According to r²SCAN+rVV10, a freestanding (011)-oriented Hf<sub>0.5</sub>Zr<sub>0.5</sub>O<sub>2</sub> thin film 12 cation layers thick, cut from the ferroelectric orthorhombic Pca2_1 phase (bulk P ∥ c, alternating Hf/Zr planes, unpassivated, faces labeled by P as cut) (remark: not checked against measurements; the film left that phase as it relaxed, and what it became depends on the search) has an excess stress per face along the cell's 5.25 Å edge (positive if tensile) of -6.06 N/m, an excess stress per face perpendicular to the cell's 5.25 Å edge (positive if tensile) of 11.77 N/m and a magnitude of the shear excess stress per face along the cell's 5.25 Å edge of 0.25 N/m.